First-principles data

At the PET-OMat-S+D3(BJ) (machine-learned potential) level, hexagonal potassium zinc phosphide KZnP (space group P6_3/mmc, #194) (ε_biax = -1% in the (0001) plane) shows a wavenumber of the lowest-lying optical phonon at the Brillouin zone centre (negative if imaginary) of 60.40 cm^-1. At the r2SCAN level, monoclinic hafnium titanium molybdenum carbide HfTiMo2C4 (space group C2/m, #12) shows a cell volume per atom of 10.8 A^3/atom. According to PBEsol, tetragonal strontium magnesium nitride SrMg2N2 (space group P4mm, #99) (uniaxially strained by -1.5% along [100], zero transverse strain) has an ε_s of 21.3. At the PET-MAD-S 1.6 (machine-learned potential) level, SnSiGe2 (space group R3m) (+0.8% uniaxial strain along [0001]) shows a strain energy E_s of 0.527 meV per atom and a uniaxial tensile stress (negative in compression) of 0.856 GPa. At the r2SCAN level, tetragonal niobium cobalt silicide NbCoSi2 (space group P4/mmm, #123) shows a formation energy from the elements of -0.19 eV/atom. At the SevenNet-0 (machine-learned potential) level, double perovskite Cs2AgSbCl6 (space group Fm-3m, #225) shows a formation energy from the elements of -1.38 eV/atom. At the HSE06 level, monoclinic SnSiO4 (space group C2, #5) (at p = 4 GPa) shows a calculated minimum direct band gap of 4.689 eV. At the GFN1-xTB (tight binding) level, beta-Si3N4 (+1.6% (0001) biaxial strain, out-of-plane dimension fixed) shows a strain energy E_s of 8.421 meV per atom and an average in-plane stress (tensile positive) of 7.190 GPa.